First-principles data

Ti8Mo2NiPd in I4/mmm
functional: OFR2
theoretical band gap E_g: 0.0 eV

ZnNi2In in P6_3/mmc
functional: OFR2
E_f: -0.2 eV atom⁻¹

K2LaYO4 in P2/m
functional: DD-RSH-CAM
theoretical smallest direct gap: 6.850 eV

In3Ga2As2P3 in R3m
functional: SevenNet-0 (machine-learned potential)
E_f: -0.3 eV atom⁻¹

Sn3Se2Te in C2/c
functional: r²SCAN
theoretical band gap E_g: 0.0 eV

NbNiPd in I4mm
functional: PBEsol
V/N: 14 Å3/atom

Zr4Ti2AgIn in Pm
functional: r²SCAN
mean interatomic distance between zirconium and its 14 nearest neighbouring atoms: 3.178 angstrom
mean interatomic distance between titanium and its 14 nearest neighbouring atoms: 3.167 angstrom

Y2Cu2Te3S in Cm
functional: r²SCAN
E_f: -1.2 eV atom⁻¹

SrCa2LaRu in P4/mmm
functional: PBEsol
E_f: 0.0 eV atom⁻¹

Al2GeO5 in Cmcm
functional: LDA
theoretical band gap E_g: 4.0 eV

CdNiC2O6 in R-3, +2% biaxial strain in the (0001) plane, other dimensions held
functional: PBEsol
lowest zone-center optical phonon frequency (negative if imaginary): 131.5 cm-1

HfZr5C in Cm
functional: PBEsol
V/N: 20 Å3/atom

tetragonal YC2, +1% uniaxial strain along [110]
functional: r²SCAN
length of lattice vector a: 3.691 angstrom
unit-cell parameter c: 6.181 angstrom
density: 4.454 g cm⁻³
mean NN distance: 1.677 angstrom
min. Y–1NN distance: 2.444 angstrom
distance from yttrium to the furthest atom in its first coordination sphere: 2.704 angstrom
experiment: unstrained YC2 (CaC2 type, I4/mmm): a = 3.664, c = 6.169 Å (297 K, neutron diffraction); unstrained YC2 (I4/mmm): density = 4.58 g/cm³ (X-ray density)

WMo3 in C2/m
functional: rev-vdW-DF2
average DOS within approximately ±0.4 eV of the Fermi level: 0.635 states/eV per atom

Pb4GeSn3 in P2
functional: r²SCAN
average DOS within approximately ±0.2 eV of the Fermi level: 0.168 states/eV per atom

BePb2S3 in Immm
functional: HSE06
E_f: -0.4 eV atom⁻¹

AuCoO2 in R-3m
functional: PET-OMAD-S (machine-learned potential)
remark: without LO-TO splitting
highest-frequency Γ mode without LO–TO splitting: 635 cm-1

hexagonal WC in P-6m2, +1.5% biaxial strain in the (11-20) plane
functional: r²SCAN
lowest zone-center optical phonon frequency (negative if imaginary): 525.3 cm-1

Ba3SrNb2O9 in P-3m1, +1.2% biaxial strain in the (0001) plane
functional: r²SCAN
theoretical band gap E_g: 3.4 eV

Mg2NiO3 in Immm, -1.5% uniaxial strain along [100]
functional: PBEsol
V/N: 9 Å3/atom

NiGe in P6_3/mmc, on the lattice of NiSn
functional: BEEF-vdW
average DOS within approximately ±0.2 eV of the Fermi level: 0.678 states/eV per atom
average electron speed at the Fermi level: 5.628 10⁵ m/s
maximum spin magnetic moment on a single atom: 0.000 μB

InGa6P7 in R3m, at 6 GPa
functional: r²SCAN
length of lattice vector a: 3.816 angstrom
unit-cell parameter c: 65.71 angstrom
density: 4.508 g cm⁻³
mean NN distance: 2.322 angstrom
min. Ga–1NN distance: 2.299 angstrom
distance from gallium to the furthest atom in its first coordination sphere: 2.329 angstrom

Ba2Ga2AlSi in P-4m2
functional: PBEsol
average DOS within approximately ±0.4 eV of the Fermi level: 0.468 states/eV per atom
max. Γ phonon freq. (computed cell): 264.2 cm-1
mixing energy relative to BaGaAl and BaGaSi in the P4/nmm structure: 12.51 meV/atom

Mg4IrPdIn2 in P-6m2, on the lattice of Mg4IrNiIn2
functional: SG4
average DOS within approximately ±0.2 eV of the Fermi level: 0.487 states/eV per atom